DFT results

BaCuP in P63/mmc (uniaxial strain ε = +0.5% along [0001]) was studied in DFT (LDA), where its electronic density of states near the Fermi level (within about 0.2 eV) equals 0.230 states/eV per atom, its E_strain equals 0.138 meV per atom and its tension-positive uniaxial stress equals 0.435 GPa.

SnGe2SiO8 in C2/m was studied in DFT-PBEsol, where its calculated direct band gap equals 1.829 eV.

TiSiC2 in P63mc was studied in DFT-PBEsol, where its calculated E_gap equals 1.1 eV.

Within DFT-PBE, Mo2P4TaW in Pmm2 ((001) plane strained biaxially by +0.8%) is found to have an electronic density of states near the Fermi level (within about 0.2 eV) of 0.385 states/eV per atom, an E_strain of 2.534 meV per atom and a mean in-plane stress σ_∥ (positive = tensile) of 3.465 GPa.

Within DFT-PBE, a two-dimensional (2D) nanosheet of InSe (-1.5% in-plane biaxial strain) is found to have an electron affinity (EA) of 4.4 eV.

Within rev-vdW-DF2, MoS2Se6Sn3 in P3m1 is found to have a theoretical density of 5.910 g/cc, an avg. NN distance r_NN of 2.682 angstrom, an a of 3.628 angstrom, a unit-cell edge length c of 24.40 angstrom and a ⟨d_NN⟩ (Sn site, 6-fold coordination) of 2.733 angstrom.

AlN was studied in DFT-PBEsol, where its C33 equals 353.3 GPa, its C44 equals 111.1 GPa, its Poisson's ratio (Voigt–Reuss–Hill average) equals 0.252, its Vickers hardness predicted by an empirical model equals 17.98 GPa, its v_L (polycrystal) equals 10.51 km s⁻¹ and its polycrystalline transverse sound velocity equals 6.050 km s⁻¹. Experimentally, AlN (P63mc) has a C33 of 390 GPa, a C44 of 120 GPa (wurtzite, 300 K), a Poisson's ratio of 0.25 (ceramic, 298 K), a Knoop hardness of 1230 kgf/mm² (100 g load), a longitudinal speed of sound of 10127 m/s (wurtzite) and a transverse speed of sound of 6.333 km/s (wurtzite).

Within DFT-PBE, Al3RhRu5Ti3 in P4mm (uniaxial strain ∥ [100]: +4.5%, transverse dimensions constant) is found to have an electronic density of states near the Fermi level (within about 0.4 eV) of 0.468 states/eV per atom, an E_strain of 28.09 meV per atom and a tension-positive uniaxial stress of 13.88 GPa.

Zn4TeSe3 in R3m was studied in PBE+U, where its calculated E_gap equals 0.6 eV.

Within GLLB-SC, a two-dimensional (2D) nanosheet of PtSSe3Zr is found to have a conduction-band effective mass of 0.52 mₑ.

HgSe2Zn in P3m1 was studied in DFT (LDA), where its E_form equals -0.4 eV per atom.

Within PET-MAD-S 1.6 (machine-learned potential), CNb2Si in R-3m (15 GPa) is found to have a volume of 13 Å^3/atom.

Within DFT-r2SCAN, Ba2O6SnTi in Fm-3m is found to have a calculated direct band gap of 3.514 eV.

Within MACE-MPA-0 (machine-learned potential), Co10CuNi in P3m1 ((0001) plane strained biaxially by -0.8%) is found to have a volume of 11 Å^3/atom.

As7Dy2Ni12 in P-6 was studied in DFT-PBE (remark: 4f levels left out), where its calculated lowest unoccupied minus highest occupied band energy on the Brillouin-zone sampling grid (can exceed the band gap, 0 if smaller than 0.1 eV) equals 0.00 eV.

Within GFN1-xTB (tight binding), a sheet of NbWS2Se2 (+1.5% biaxial strain in its plane) is found to have an electronic density of states near the Fermi level (within about 0.2 eV) of 0.801 states/eV per atom, an E_strain of 4.297 meV per atom and an avg. in-plane σ_2D (tension > 0) of 1.313 N/m.